Computed values

alumotantite (AlTaO<sub>4</sub>), point defect Ni<sub>Ta</sub> | r2SCAN with HSE06 band edges (remark: further charges may be stable) | transition level ε(+1/−1) measured from the VBM 1.19 eV | transition level ε(+1/−1) measured down from the CBM 3.76 eV | transition level ε(−1/−2) measured from the VBM 1.73 eV | transition level ε(−1/−2) measured down from the CBM 3.23 eV | transition level ε(−2/−3) measured from the VBM 2.32 eV | transition level ε(−2/−3) measured down from the CBM 2.64 eV
C<sub>12</sub>H<sub>12</sub>Br<sub>3</sub>N<sub>2</sub>Sb [P-1, triclinic], (-111) surface plane, H (out of CH<sub>2</sub>) termination above H, a half layer of H, a half layer of H, CH (out of CH<sub>2</sub>) and C | r2SCAN+rVV10 | surface energy γ 0.13 J/m^2
orthorhombic-I HfO<sub>2</sub> [Pbca, orthorhombic], point defect N<sub>O</sub>, Wyckoff position 8c at (0.13, 0.71, 0.37) | HSE06 hybrid DFT | transition level ε(+3/+2) measured from the VBM 1.60 eV | transition level ε(+3/+2) measured down from the CBM 4.37 eV | transition level ε(0/−1) measured from the VBM 2.40 eV | transition level ε(0/−1) measured down from the CBM 3.56 eV
MgCd4O5 [I-4], (210) surface, ending in O over MgCd4O3 | r2SCAN meta-GGA | calculated surface bandgap E<sub>g</sub> 0.56 eV
CdZnSe<sub>2</sub> [Pmn2<sub>1</sub>, orthorhombic], point defect Zn<sub>Cd</sub>, growth conditions giving the lowest defect formation energy | r2SCAN+rVV10 with HSE06 band edges | formation energy in the 0 charge state with the Fermi level at the valence band maximum 0.00 eV
GaAs, diffusion of the Se<sub>As</sub>-V<sub>As</sub> complex, q = +2 | r2SCAN meta-GGA (remark: The guest and the vacancy have formal charges of one sign, so they may repel, and be kept together only by the definition; this method missed its lab check) | energy barrier for migration in three dimensions 2.29 eV
HfRuGe [P-62m, hexagonal], (10-10) surface plane, Hf termination above Ge | r2SCAN meta-GGA | outward displacement of the outermost Hf atoms relative to the slab centre -0.22 Å
NdFe2Si2(101) surface [I4/mmm, No. 139], terminated by a half layer of Nd over Fe | r2SCAN meta-GGA | outward displacement of the outermost Nd atoms relative to the slab centre -0.20 Å
FeTe<sub>2</sub> [Pa-3, cubic], (111) surface plane, 3 Te termination above Te | r2SCAN meta-GGA | surface energy γ 0.57 J/m^2
ZnAl2O4 spinel [Fd-3m], neutral Al vacancy, Al-rich | r2SCAN meta-GGA | formation energy 12.81 eV
Zn<sub>0.5</sub>Mn<sub>0.5</sub>V<sub>2</sub>O<sub>4</sub> [I4<sub>1</sub>/a, tetragonal], random mixed crystal | r2SCAN+U | cell volume per atom 10.9 Å3/atom
YAuSn [P6<sub>3</sub>mc, hexagonal], (10-10) surface plane, AuSn termination above 2 Y | r2SCAN meta-GGA | surface energy γ 1.39 J/m^2
hexagonal La<sub>2</sub>O<sub>3</sub> [P-3m1, trigonal], (H<sub>i</sub>–V<sub>O</sub>) defect complex | HSE06 hybrid DFT (remark: the atom fills the vacancy) | binding energy of the complex (Fermi energy at mid-gap, positive means attraction) 0.32 eV | binding energy of the complex (neutral pair from neutral constituents, positive means attraction) 2.90 eV
V<sub>0.25</sub>Ge<sub>0.75</sub>O<sub>2</sub> [P4<sub>2</sub>/mnm, tetragonal], random mixed crystal | r2SCAN+U | mean first-shell distance R for V–O pairs 1.92 Å | mean first-shell distance R for Ge–O pairs 1.89 Å
Sm2CoScO6 [P21/c], Mg on Sm's site | r2SCAN with HSE06 band edges (remark: further charges may be stable) | number of unpaired electrons outside 4f shells in charge state 0 1 | number of unpaired electrons outside 4f shells in charge state -1 0.00
Ga3AlO6 [R-3], interstitial Ga | HSE06 hybrid DFT | transition level ε(+3/+1) measured from the VBM 4.82 eV | transition level ε(+3/+1) measured down from the CBM 0.47 eV